hybrid DFT (HSE06) run on Ba5Zn2B4O12F2 (C2/c) finished: calculated E_gap = 5.40 eV
hybrid DFT (HSE06) run on Ga4SnSb2Te (I-42m) finished: calculated E_gap = 0.79 eV